{"formula": "AlIn3As4", "sg": "P-43m", "case": "Si_In, alloy with an ordered atomic arrangement", "xc": "HSE06 + a hydrogenic model with r²SCAN's band mass", "remark": "spin-orbit coupling matters here, and is left out; this method missed its lab check", "charge-state transition level (+/0) referenced to the VBM [eV]": 1.04, "charge-state transition level (+/0) under the CBM [eV]": 0.00}
{"formula": "interstitial Al in amorphous Y2Si2O7", "case": "average of the lowest-energy sites of the cells", "xc": "r²SCAN+rVV10 on r²SCAN geometries", "remark": "not checked against measurements; a learned potential made the glass; a charge between them is left out, as it didn't stay on the guest", "charge-state transition level (3+/+) referenced to the VBM [eV]": 3.51}
{"formula": "4H-SiC", "sg": "P6_3mc", "case": "Sc_C, 2b site, CN = 4 (Si), d_avg = 1.88 Å", "xc": "G0W0@r²SCAN + r²SCAN relaxation energies", "remark": "less sure for a partly filled d or f shell; the host's gap may be too narrow; not converged with the cell's size; not checked against measurements", "charge-state transition level (2+/+) referenced to the VBM [eV]": 1.14}
{"formula": "single Bi atom inserted into an organosilicate glass network (SiCOH) with a 2:3 ratio of methyl groups to Si atoms", "case": "average of the lowest-energy sites of the cells", "xc": "r²SCAN+rVV10 on r²SCAN geometries", "remark": "not checked against measurements; the glass is a bond-switching model", "charge-state transition level (2+/+) referenced to the VBM [eV]": 0.81, "charge-state transition level (+/0) referenced to the VBM [eV]": 2.71, "charge-state transition level (0/-) referenced to the VBM [eV]": 4.85}
{"formula": "InGaZnO4", "sg": "P2/m", "case": "P on O's site, with its cations ordered, on the O site with 3 In + 1 Zn neighbours at a mean 2.12 Å, net spin 1 μB at charge +6 and 0 μB at charge +5", "xc": "r2SCAN", "remark": "it has rearranged away from the named sites; one charge is never the lowest (negative U); an unsure charge correction; one charge would lose its carrier to a band; this method missed its lab check", "charge-state transition level (6+/5+) referenced to the VBM [eV]": -0.56, "charge-state transition level (6+/5+) under the CBM [eV]": 2.35}
{"formula": "HfO2", "sg": "Pca21", "case": "Zr on Hf's site", "xc": "HSE06", "remark": "less sure for a partly filled d or f shell; the carriers may be the host's own; a charge may not be stable; the host's gap may be too narrow", "charge-state transition level (0/4-) referenced to the VBM [eV]": 5.59, "charge-state transition level (0/4-) under the CBM [eV]": 0.48}
{"formula": "c-Si", "case": "Te_Si", "xc": "HSE06", "remark": "a less sure level", "charge-state transition level (2+/+) referenced to the VBM [eV]": 0.67, "charge-state transition level (2+/+) under the CBM [eV]": 0.47, "measured": "Si (Fd-3m): defect level above the valence band 0.73 eV (for Te, double donor, Te+/Te2+ (A-center), optical threshold, approximate, photo-ESR), defect level below the conduction band 0.202 eV (single crystal, for Te, double donor, shallow B-center (Te0), thermal activation energy, Hall effect)"}
{"formula": "3R-MoS2", "sg": "R3m", "case": "Y on Mo's site", "xc": "G0W0@r²SCAN + r²SCAN+rVV10 relaxation energies", "remark": "a charge may not be stable; an unsure finite-size correction; less sure for a partly filled d or f shell; not converged with the cell's size; not checked against measurements", "charge-state transition level (2-/3-) referenced to the VBM [eV]": 1.32}
{"formula": "cubic SrTiO3", "sg": "Pm-3m", "case": "Ge on Sr's site", "xc": "DD-RSH-CAM", "charge-state transition level (2+/0) referenced to the VBM [eV]": 2.67, "charge-state transition level (2+/0) under the CBM [eV]": 1.60}
{"formula": "B-Nb2O5", "sg": "C2/c", "case": "interstitial Cu", "xc": "HSE06", "remark": "a lower state may be missing; a less sure level; less sure for a partly filled d or f shell; a charge may not be stable; the carriers may be the host's own; the host's gap is unsure; this method missed its lab check", "charge-state transition level (4+/3+) referenced to the VBM [eV]": 0.18, "charge-state transition level (4+/3+) under the CBM [eV]": 3.99}
{"formula": "an extra Cu atom in amorphous ZnSnO3", "case": "mean over cells' lowest sites", "xc": "HSE06 on r²SCAN geometries", "remark": "not checked against measurements; a learned potential made the glass; charge or spin leaves the guest in some cells; an electronic state is unsure; a charge between them is left out, as it didn't stay on the guest", "charge-state transition level (+/-) referenced to the VBM [eV]": 2.34}
{"formula": "Ag_Sn in free-standing monolayer 1T-SnS2", "xc": "rev-vdW-DF2", "remark": "the same atoms are lower as another defect; such values missed their lab check", "charge-state transition level (2+/+) referenced to the VBM [eV]": -0.67, "charge-state transition level (2+/+) under the CBM [eV]": 2.15, "defect level ε(+2/+1) with respect to the vacuum level [eV]": -7.61, "charge-state transition level (+/0) referenced to the VBM [eV]": 0.24, "charge-state transition level (+/0) under the CBM [eV]": 1.25, "defect level ε(+1/0) with respect to the vacuum level [eV]": -6.71}
{"formula": "substitutional Re on the Se site in freestanding 2H-WSe2 monolayer", "xc": "dielectric-dependent range-separated hybrid r²SCAN", "remark": "such values missed their lab check", "charge-state transition level (+/0) referenced to the VBM [eV]": 0.30, "charge-state transition level (+/0) under the CBM [eV]": 2.27, "defect level ε(+1/0) with respect to the vacuum level [eV]": -5.46, "charge-state transition level (0/-) referenced to the VBM [eV]": 2.10, "charge-state transition level (0/-) under the CBM [eV]": 0.48, "defect level ε(0/-1) with respect to the vacuum level [eV]": -3.67}
{"formula": "O_Cl in free-standing monolayer β-ZrNCl", "xc": "rev-vdW-DF2", "remark": "such values missed their lab check", "charge-state transition level (2+/+) referenced to the VBM [eV]": -0.63, "charge-state transition level (2+/+) under the CBM [eV]": 2.54, "defect level ε(+2/+1) with respect to the vacuum level [eV]": -7.51, "charge-state transition level (+/-) referenced to the VBM [eV]": 0.21, "charge-state transition level (+/-) under the CBM [eV]": 1.70, "defect level ε(+1/-1) with respect to the vacuum level [eV]": -6.67}
{"formula": "zinc-blende InP", "case": "As_i", "xc": "r²SCAN+rVV10 with HSE06 band edges", "remark": "a lower state may be missing; a charge may not be stable; an unsure finite-size correction; the guest may have taken a host atom's site", "charge-state transition level (3+/2+) referenced to the VBM [eV]": 0.21, "charge-state transition level (3+/2+) under the CBM [eV]": 1.21}
{"formula": "cubic Y2O3", "sg": "Ia-3", "case": "Ag_i", "xc": "HSE06", "remark": "a lower state may be missing; the guest may have taken a host atom's site; the carriers may be the host's own; less sure for a partly filled d or f shell; the host's gap may be too narrow; this method missed its lab check", "charge-state transition level (+/-) referenced to the VBM [eV]": 4.35, "charge-state transition level (+/-) under the CBM [eV]": 1.30}
{"formula": "diamond-cubic Ge", "case": "Fe_i", "xc": "DD-RSH-CAM", "remark": "an unsure finite-size correction; a lower state may be missing; spin-orbit coupling matters here, and is left out; less sure for a partly filled d or f shell; a charge may not be stable; this method missed its lab check", "charge-state transition level (2+/+) referenced to the VBM [eV]": 0.26, "charge-state transition level (2+/+) under the CBM [eV]": 0.45}
{"formula": "ferroelectric LiTaO3", "sg": "R3c", "case": "Ru on Ta's site", "xc": "G0W0@r²SCAN + r²SCAN relaxation energies", "remark": "less sure for a partly filled d or f shell; a charge may not be stable; the host's gap is unsure; not converged with the cell's size; not checked against measurements", "charge-state transition level (3+/2+) referenced to the VBM [eV]": 1.17}
{"formula": "HfZrO4", "sg": "P21", "case": "Ti on Hf's site, an ordered alloy", "xc": "r²SCAN with HSE06 band edges", "remark": "less sure for a partly filled d or f shell; the carriers may be the host's own; a charge may not be stable; the host's gap may be too narrow; this method missed its lab check", "charge-state transition level (2+/0) referenced to the VBM [eV]": 0.82, "charge-state transition level (2+/0) under the CBM [eV]": 4.89}
{"formula": "α-Al2O3", "sg": "R-3c", "case": "Ru_i, net magnetization 1 μB (q = +3), 0 μB (q = +2), metastable geometry for q = +3", "xc": "r2SCAN", "remark": "this method missed its lab check", "charge-state transition level (3+/2+) referenced to the VBM [eV]": 1.07, "charge-state transition level (3+/2+) under the CBM [eV]": 6.08}
{"formula": "Zr substituting for Mo adjacent to V_Te in free-standing monolayer 2H-MoTe2", "xc": "HSE06", "remark": "such values missed their lab check", "charge-state transition level (-/2-) referenced to the VBM [eV]": 1.26, "charge-state transition level (-/2-) under the CBM [eV]": 0.31, "defect level ε(-1/-2) with respect to the vacuum level [eV]": -3.96}
{"formula": "Al3YN4", "sg": "Cm", "case": "Ru_Al, atomically ordered alloy, substitution at the 2a Wyckoff site, 4 neighbouring N atoms, average site–N distance 1.95 Å", "xc": "r²SCAN with HSE06 band edges", "remark": "less sure for a partly filled d or f shell; an unsure finite-size correction; the host's gap may be too narrow", "charge-state transition level (3+/2+) referenced to the VBM [eV]": 0.49, "charge-state transition level (3+/2+) under the CBM [eV]": 3.22}
{"formula": "rhombohedral AlF3", "case": "S_F", "xc": "G0W0@r²SCAN + r²SCAN relaxation energies", "remark": "an unsure finite-size correction; the host's gap may be too narrow; not converged with the cell's size; not checked against measurements", "charge-state transition level (2+/+) referenced to the VBM [eV]": 3.98}
{"formula": "S atom occupying the N lattice site of a freestanding h-BN single layer", "xc": "r²SCAN+rVV10", "remark": "such values missed their lab check", "charge-state transition level (+/0) referenced to the VBM [eV]": 2.69, "defect level ε(+1/0) with respect to the vacuum level [eV]": -3.35, "charge-state transition level (0/-) referenced to the VBM [eV]": 4.30, "defect level ε(0/-1) with respect to the vacuum level [eV]": -1.74}
{"formula": "vacancy of S beside a vacancy of S in the same plane in free-standing monolayer MoSSe (Janus 2H)", "xc": "HSE06", "remark": "the same atoms are lower as another defect; such values missed their lab check", "charge-state transition level (0/-) referenced to the VBM [eV]": 1.58, "charge-state transition level (0/-) under the CBM [eV]": 0.53, "defect level ε(0/-1) with respect to the vacuum level [eV]": -4.49}
{"formula": "zinc-blende ZnTe", "case": "Co_i", "xc": "G0W0@r²SCAN + r²SCAN+rVV10 relaxation energies", "remark": "a lower state may be missing; spin-orbit coupling matters here, and is left out; less sure for a partly filled d or f shell; a charge may not be stable; not converged with the cell's size; not checked against measurements", "charge-state transition level (0/-) referenced to the VBM [eV]": 2.33, "charge-state transition level (-/2-) referenced to the VBM [eV]": 2.66}
{"formula": "wurtzite BeO", "sg": "P63mc", "case": "P on O's site", "xc": "r²SCAN with HSE06 band edges", "remark": "the host's gap may be too narrow; this method missed its lab check", "charge-state transition level (0/-) referenced to the VBM [eV]": 4.52, "charge-state transition level (0/-) under the CBM [eV]": 5.04}
{"formula": "α-GeSe", "sg": "Pnma", "case": "N_i", "xc": "r²SCAN+rVV10 with HSE06 band edges", "remark": "a lower state may be missing", "charge-state transition level (+/-) referenced to the VBM [eV]": 0.16, "charge-state transition level (+/-) under the CBM [eV]": 1.20}
{"formula": "2H-AlN", "case": "Fe_Al, minimum-energy configuration at every charge state", "xc": "DD-r²SCAN", "remark": "not checked against measurements", "charge-state transition level (0/-) referenced to the VBM [eV]": 3.99, "shift per unit pressure of the (0/-1) defect level measured from the valence band edge, ET − EV [meV/GPa]": 15, "pressure dependence of the (0/-1) level depth below EC, d(EC − ET)/dP [meV/GPa]": 28, "measured": "AlN (P63mc): defect level above the valence band 3 eV (polycrystal, for Fe, acceptor, (-/0) transition, photoluminescence excitation spectroscopy)"}
{"formula": "tetragonal ZrO2", "case": "C_O", "xc": "HSE06", "remark": "an unsure finite-size correction; the host's gap may be too narrow", "charge-state transition level (6+/2-) referenced to the VBM [eV]": 3.47, "charge-state transition level (6+/2-) under the CBM [eV]": 2.27}
{"formula": "Sn_S in free-standing monolayer 1T-HfS2", "xc": "dielectric-dependent range-separated hybrid r²SCAN", "remark": "a shallow level, mostly set by the cell's size; depends on the cell's size; a charge is only barely stable; such values missed their lab check", "charge-state transition level (2+/+) referenced to the VBM [eV]": 2.01, "charge-state transition level (2+/+) under the CBM [eV]": 1.05, "defect level ε(+2/+1) with respect to the vacuum level [eV]": -5.49}
{"formula": "interstitial O in amorphous In-Ga-Zn oxide (In:Ga:Zn = 2:1:1)", "case": "at a site where it rests at charge 0 as a peroxide ion, with O bonded to Ga at 2.05 Å, In at 2.49 Å, In at 2.60 Å, and O bonded to In at 2.15 Å, In at 2.21 Å", "xc": "HSE06", "remark": "a learned potential made the glass; not checked against measurements, and a related check on crystals missed; one site in one model; includes a lasting rearrangement of the glass", "charge-state transition level (0/2-) referenced to the VBM [eV]": 1.56}